{"compound": "ordered BeSnP0.5As1.5", "space_group": "C2", "method": "LDA", "electron effective mass [m_e]": 0.30}
{"compound": "BeZn2SeTe2", "space_group": "P3m1", "method": "HSE06", "electron effective mass [m_e]": 0.16}
{"compound": "SrCuO4", "space_group": "P-1", "method": "PBEsol", "remark": "doubtful", "electron effective mass [m_e]": 1.33}
{"compound": "Rb2KNb3O9", "space_group": "P3m1", "method": "HSE06", "electron effective mass [m_e]": 1.11}